Calculated properties

Crystal & Symmetry & System & Method & Remark & E$_{rel}$ (reference: Pm ordering, 38% unlike pairs) [meV atom⁻¹] \\
\hline
MgZn3O4 & Cm & P3m1 order & LDA & - & 2.208 \\
Al$_{3}$GaN$_{4}$ & #6 & Pm atomic arrangement with 42% mixed pairs & LDA & doubtful: it includes the strain energy of another functional's geometry & 0.200 \\